Calculations on Ca₈(OH)₁₄Te·H₂O (Cm, No. 8) with HSE06 yield a calculated VBM–CBM gap of 3.8 eV. Calculations on K₁₂Cd₆Te₁₁ (Cm, No. 8) with DD-RSH-CAM with spin-orbit coupling yield a calculated VBM–CBM gap of 2.6 eV. With r²SCAN, we obtain for LiTaW₃Te₂S₆ (P6₃/mmc, No. 194) a calculated VBM–CBM gap of 0.8 eV. With DD-r2SCANH with spin-orbit coupling, we obtain for AlGeP (P3m1, No. 156) a calculated VBM–CBM gap of 1.3 eV. Calculations on Zn21S20 (Cm) with HSE06 yield a calculated VBM–CBM gap of 3.1 eV. With r2SCAN+rVV10, we obtain for HgSc₂F₆ (Fd3̄m, No. 227) a calculated VBM–CBM gap of 3.7 eV. Calculations on Cu15Se8 (Pmn21) with r²SCAN yield a calculated VBM–CBM gap of 0.0 eV. With HSE06, we obtain for Ba4TaN4 (P-1) a calculated VBM–CBM gap of 0.6 eV. With r²SCAN, we obtain for Sc₂HfTaRu₄ (R3̄m, No. 166) a calculated VBM–CBM gap of 0.0 eV. With HSE06, we obtain for AgS₂ (P2₁/c, No. 14) a calculated VBM–CBM gap of 1.7 eV. With r²SCAN, we obtain for Sc₄TeS₅ (C2, No. 5) a calculated VBM–CBM gap of 1.4 eV. Calculations on Ca₃CuAsSe₂ (P6₃/mmc, No. 194) with r2SCAN+rVV10 yield a calculated VBM–CBM gap of 0.6 eV.